* Zr₂BiP (zirconium bismuth phosphide) (space group R3m): r²SCAN colour CIELAB (L*) 77, colour CIELAB (a*) 0.00, colour CIELAB (b*) 3, colour CIELAB (C*) 3
* Ca-Mg-Rh-In compound Ca₂MgRh₂In₃ (space group Cm): r²SCAN colour CIELAB (L*) 78, colour CIELAB (a*) 2, colour CIELAB (b*) 6, colour CIELAB (C*) 6